DFT results

NbGa [Cmcm], -1.5% biaxial strain in the (010) plane by r²SCAN → mean Fermi velocity ⟨vF⟩ 4.668 10⁵ m/s, strain-induced change in total energy 7.908 meV/atom, average in-plane stress (tensile positive) -5.149 GPa
Rh-Pt-Zn-Ga compound RhPtZnGa [Pmmm] by r²SCAN (remark: doubtful) → mean Fermi velocity ⟨vF⟩ 6.020 10⁵ m/s
Ca-La-Ni compound CaLaNi [I4mm] by WC (remark: doubtful) → mean Fermi velocity ⟨vF⟩ 2.636 10⁵ m/s
Pd-Ag-Zn compound Pd2AgZn [P4/mmm], at the lattice parameters of Au2AgZn by r²SCAN+D3(BJ)-ATM (remark: doubtful) → mean Fermi velocity ⟨vF⟩ 10.13 10⁵ m/s
CuGaSe2 [P3m1] by LDA (remark: doubtful) → mean Fermi velocity ⟨vF⟩ 2.743 10⁵ m/s
Hg-Zn compound Hg2Zn [P-3m1] by HSE06 (remark: doubtful) → mean Fermi velocity ⟨vF⟩ 12.81 10⁵ m/s
Ag-Cu compound AgCu3 [Pmmm] by PBEsol (remark: doubtful) → mean Fermi velocity ⟨vF⟩ 9.350 10⁵ m/s
Ag-Al compound Ag3Al [Pmm2], at the lattice parameters of Ag3In by WC (remark: doubtful: the cells may differ in a second way, such as a distortion that only some of them made, so their differences needn't come from the stated change) → mean Fermi velocity ⟨vF⟩ 9.303 10⁵ m/s
BiSbAs2 [R3m], +1% strain along [1-100], no Poisson relaxation by LDA (remark: doubtful) → mean Fermi velocity ⟨vF⟩ 5.281 10⁵ m/s
Ba-Sr-Pd-Zn compound BaSrPdZn [R3m], at the lattice parameters of BaSrPdAl by mBEEF (remark: doubtful) → mean Fermi velocity ⟨vF⟩ 3.407 10⁵ m/s
In-Zn compound InZn [Fd-3m] by r²SCAN (remark: doubtful) → mean Fermi velocity ⟨vF⟩ 13.73 10⁵ m/s
Nb-V-Pd compound NbVPd2 [P4/mmm] by LDA (remark: doubtful) → mean Fermi velocity ⟨vF⟩ 3.907 10⁵ m/s